Calculated properties

At the PET-OMat-S (machine-learned potential) level, MoPdZn<sub>2</sub> [P4/mmm, tetragonal] shows a volume of 14.7 Å^3/atom. At the CAM-B3LYP level, Ag2BeI2Br2 [No. 42] shows a theoretical VBM–CBM gap of 6.31 eV. At the r2SCAN+D4 level, Sr6Ca2N4Se [R3m] (-0.8% biaxial strain in the (0001) plane) shows a volume of 26.3 Å^3/atom. According to MACE-MPA-0 (machine-learned potential), Hg2Mg3S3Te2 [R3m] has a minimum optical phonon frequency ω<sub>min</sub> at the Γ point (imaginary modes negative) of 16.09 1/cm. According to GGA-PBEsol, Ti<sub>6</sub>Al<sub>2</sub>C [Fm-3m, cubic] has a volume of 15.1 Å^3/atom. At the HISS level, SrLa<sub>2</sub>HfO<sub>6</sub> [R3, rhombohedral] shows a theoretical VBM–CBM gap of 6.48 eV. According to GGA-PBEsol, TiSi3C4 [P3m1] has a static dielectric constant κ of 15.1. At the GGA-PBEsol level, Hf<sub>4</sub>CN [Cmmm, orthorhombic] shows a compression modulus of 197 GPa. According to GGA-PBEsol, Mg<sub>2</sub>BeTe<sub>3</sub> [Cc, monoclinic] has a volume of 29.1 Å^3/atom. At the WC level, HfCuIn [P63/mmc] (remark: doubtful: it includes the strain energy of another functional's geometry) shows a formation energy from the elements of -0.18 eV/atom. According to GGA-PBEsol, CaP4 [P21/c] (remark: doubtful) has a static dielectric constant κ of 13.3. At the LDA level, CrMn<sub>2</sub>Ni [P4/mmm, tetragonal] ([100] axis strained uniaxially by +1.5%) (remark: doubtful) shows a net spin moment of 1.14 μB/atom.